Computed values

Within PBE0-D3(BJ), gaseous Bi(SiH3)Cl2 is found to have a r(Bi-Si) between the central atom and the ligand of 2.680 angstrom, a r(Bi-Cl) between the central atom and the ligand of 2.446 angstrom, an IAO charge on the central Bi of 0.79 e and a QTAIM atomic charge q(Bi) at the central atom of 1.01 e.